Calculated properties

Formula  System  Theory  Remark  Result
subsurface O_i in Pd(111)  O adlayer at 5.0 at./nm² (3 at./cell), most weakly held atom buried at its energetically preferred site 2.15–4.3 Å down, rest of the layer still on the surface  rev-vdW-DF2  this method missed its lab check on pure metals  energy relative to O on the surface 1.79 eV
an O vacancy near the interface of SiO2 on the polar faces of 4H-SiC (model 4)  3.3 Å into the amorphous SiO2 from interface 1, the Si face, (0001), of 4H-SiC against SiO2, total charge 0, reaction: Si-Si + a free H atom → Si• + H-Si, or a bridge of H  LC-ωPBE  one path at one site in one model; may include a change elsewhere in the stack; not checked against measurements  reverse barrier 2.47 eV
a-ZnSnO3  reaction Sn-O + H2O → Sn-OH + H-O of one molecule with one Sn-O bond, one 2.02 Å bond, chosen for its low-lying saddle point, between the attacked Sn (bonded to 5 O) and the leaving O (bonded to 1 Zn and 2 Sn, at 117° and 141° to the bond)  transition-state theory on r²SCAN+rVV10  not checked against measurements; a learned potential made the glass; other bonds change too; may be several orders of magnitude too high; the search is unsure in glasses with a metal; includes the molecule's move from another atom, where it may react more easily; rough, as the saddle's unstable mode wasn't resolved; no tunnelling or back reaction  log10 of the rate constant in s⁻¹ (once the molecule is beside the bond, 25 °C) 5.8
zirconium-doped 2H-WS2 (P63/mmc) at a doping level of 7.7×10²⁰ atoms/cm³ (4.17% W-site substitution)  bulk layered structure, periodically repeated neutral impurities, r2SCAN+rVV10 lattice of the pure host, spin-orbit coupling not included  TASK on r²SCAN+rVV10 geometries  not checked against measurements; its carriers just fill a band of the ordered array, and might be free in a random alloy  calculated change in the band gap on doping (between the host-like band edges) -0.117 eV
clean (110) surface of molybdenum  band of the symmetric stretch of H bonded to Mo and Si (mixed with the antisymmetric stretch of H bonded to Mo and Si; 2 modes per cell) at the reacting site after the step SiH2Cl2 → SiH2Cl* + Cl*, 1.1 nm² supercell  rev-vdW-DF2  not checked against measurements; the product may have lower forms  infrared intensity (per cell, field normal to the surface) 31 km/mol
a free-standing (111) film of 4 cation layers cut from polar orthorhombic (Pca21) Hf0.5Zr0.5O2  polar axis c, Hf and Zr in alternate planes, with 4 H2O taken up on each face and 1 × (H⁺ taken off on the positive face and H⁺ added on the negative face) per 45 Å² cell  one-shot HSE06 on r²SCAN+rVV10 orbitals and geometries  not checked against measurements; some molecules are loosely bound and turn easily; sensitive to the arrangement of H  change in ionisation energy from the bare film (from the bulk band edge, mean of both faces) -1.50 eV
P-doped γ-InSe (space group R3m), 2% P on the Se sublattice, 3.4×10²⁰ cm⁻³  bulk layered crystal, periodic array of neutral dopants, site beside 3 In (in its layer's lower half, along z), at the undoped r2SCAN+rVV10 lattice, site symmetry 3m  r²SCAN on r²SCAN+rVV10 geometries  not checked against measurements; another form is close in energy, and other methods may prefer it  change from spin-orbit coupling in the Fermi level's depth in the band (undoped host with as many holes in rigid bands) 0.012 eV
O vacancy close to the SiO2/Al0.25Ga0.75N interface for the two polar orientations of Al0.25Ga0.75N  Al0.25Ga0.75N(0001) metal face/a-SiO2 interface 1, 2.6 Å into the SiO2, at a site bonded to 2 Si  TASK  one site in one model; a metastable level in HSE06; the same calculation in HSE06 missed its lab check  transition level above valence band of Al0.25Ga0.75N (+2/+1) 1.58 eV; transition level above valence band of Al0.25Ga0.75N (+1/0) 0.59 eV
otherwise H-saturated 4H-SiC(0001)  reaction GeH4(g) → GeH3* + H* (dissociative adsorption) at two neighbouring top atoms (bare Si and bare Si), surface cell area 0.98 nm²  RPBE//r²SCAN+rVV10  not checked against measurements; its electronic state is in doubt  reaction energy (from the separated reactants to the product, at the best site found) -2.50 eV
amorphous mixed oxide of indium, gallium and zinc in the atomic proportions 2:1:3  O atom (bonded to 2 In and 2 Zn; 3.61 Å from the defect) at interstitial H (charge -1; as a hydroxyl; nearest metals Zn at 2.6 Å, Zn at 2.6 Å, In at 2.6 Å, In at 2.8 Å and In at 2.8 Å)  r2SCAN meta-GGA  not checked against measurements; a learned potential made the glass; it may ionize in a larger cell; metals trap two of the electrons, and in HSE06 such forms are almost never as stable as charge +1; includes a lasting rearrangement of the glass; without the cell's charged background, about 0.2 eV higher per unit of positive charge; with the core hole its sign may differ  initial-state O 1s binding-energy shift (relative to its element's mean in the defect-free film) 0.17 eV; initial-state O 1s binding-energy shift (relative to the same atom without the defect) 0.01 eV
1L In2S2Se (α-In2Se3 prototype, bottom→top S-In-Se-In-S)  geometry optimized from a polar guess, CN 4 metal at the bottom and CN 6 metal at the top  r2SCAN meta-GGA  not checked against measurements; another form is lower than the polar one  valence band maximum relative to the vacuum above -6.973 eV; conduction band minimum relative to the vacuum above -5.824 eV
alpha-cristobalite SiO2 (101) surface carrying 4.9 × 10¹⁴ single silanols/cm²  band of the O-H stretch of hydrogen-bonded OH bonded to Hf and Si (one mode per cell) at the reacting site before the step O-HfCl3* + O → O-HfOCl2* + Cl (earlier: HfCl4 binds at O-H and loses Cl as HCl), 1.6 nm² supercell  DFT (PBEsol)  -  mean length of the stretching bonds 0.998 Å
Cl-modified TiN(100) (8.4 Cl nm⁻² added to the bare surface)  recoil ejection of TiCl from the surface, whole TiCl group kicked along the outward surface normal, 5 Ti–N bonds to the surface, group's Ti atom 2.21 Å below the topmost atom, 0.71 nm² cell, 0 K  PBEsol on r²SCAN geometries  not checked against measurements  frozen-atom removal energy (to take neutral TiCl far away with every atom frozen) 8.99 eV
single Cr atom adsorbed at an A-type, square-microfaceted step of Ir(111)  -  transition-state theory on PBEsol with r²SCAN+rVV10's prefactor  the same calculation in r2SCAN+rVV10 missed its lab check on barriers; the prefactor is assumed, and may be tenfold off  rate per path of descending the step by exchange (25 °C) 0.088 s⁻¹; rate per path of descending the step by exchange (100 °C) 44 s⁻¹; rate per path of descending the step by exchange (250 °C) 53000 s⁻¹; rate per path of descending the step by exchange (400 °C) 2.7e+06 s⁻¹
Bi on Nb's site in amorphous NbN  mean over sites  PBEsol on r²SCAN geometries  not checked against measurements; a learned potential made the glass  substitution energy (against bulk Bi and bulk Nb) 4.78 eV
c-Si  Co interstitial, q = +1, spin state 2S = 2  HSE06 hybrid DFT  -  on-site force constant of Co (in any direction) 5.0 eV/Å²